{"compound": "UCe₃K₃Te₈", "space_group": "R3̄m", "method": "r2SCAN+rVV10", "magnetic moment [μB/atom]": 0.00}
{"compound": "Ga₂CaSr", "space_group": "Amm2", "method": "r2SCAN", "smallest gallium–gallium separation d_min [angstrom]": 2.57, "minimum calcium–gallium bond distance d_min [angstrom]": 3.20, "minimum strontium–gallium bond distance d_min [angstrom]": 3.33}
{"compound": "alpha-polonium", "method": "r2SCAN+rVV10", "electronic DOS at the Fermi energy [per eV per atom]": 0.56}
{"compound": "Ca4SiP", "space_group": "I41/amd", "method": "r2SCAN", "Vzz at the P nucleus [×10²¹ V/m²]": 0.22, "electric field gradient asymmetry η at the phosphorus nucleus": 0.00}
{"compound": "La5Rh3In2", "space_group": "I213", "method": "r2SCAN", "avg. Bader charge (La) [e]": 1.18, "avg. Bader charge (Rh) [e]": -1.61, "avg. Bader charge (In) [e]": -0.54}
{"compound": "EuBF₄Cl", "space_group": "Pmn2₁", "method": "r2SCAN", "V/N [A^3/atom]": 14.3}
{"compound": "IrRuGdSi₂", "space_group": "I4̄m2", "method": "r2SCAN", "V/N [A^3/atom]": 16.6}
{"compound": "Ni₅LaGe₂", "space_group": "Immm", "method": "r2SCAN", "partial DOS of La 5d states at EF per eV and La atom": 0.36, "partial DOS of La 4f states at EF per eV and La atom": 0.051, "partial DOS of Ni 3d states at EF per eV and Ni atom": 0.67, "partial DOS of Ge 4s states at EF per eV and Ge atom": 0.017, "partial DOS of Ge 4p states at EF per eV and Ge atom": 0.38}